According to r2SCAN with spin–orbit coupling, tetragonal EuSr2AsCl3 [#123] has a local orbital moment on Eu for spin quantisation along the c axis of -0.003 μB and an orbital moment per Eu atom (M ∥ a) of -0.022 μB.
At the r2SCAN level, Au-197 Mossbauer data on monoclinic AuPtCaSb2 [#11] shows an electric quadrupole splitting at the gold nucleus of 0.33 mm/s, an electric field gradient Vzz at Au of 3.03 ×10²¹ V/m² and an Au quadrupolar asymmetry parameter ηQ of 0.26.